{"formula": "amorphous SiO2 with 4.1 OH per nm²", "case": "MoO2Br2 adsorbed on a full inhibitor layer of (dimethylamino)trimethylsilane (bound by SiMe3(NMe2) + H* → SiC3H9* + C2H7N; 2.8 per nm²), less one molecule per cell,, 1.45 nm² cell", "xc": "transition-state theory on ωB97M-V//r2SCAN+rVV10", "remark": "not checked against measurements; one patch of a glass that a learned potential made; the slab has a lower form; with estimated vibrations", "common logarithm of k_des in s⁻¹ for the molecularly adsorbed species leaving intact at 250 °C": 12.8}